DFT results

crystal; symmetry; functional; remark; energy of mixing from YCuO2 and GaCuO2 in the R-3m structure [meV/atom]
Y2GaCu3O6; C2/m; AM05; doubtful: it includes the strain energy of another functional's geometry; 57.75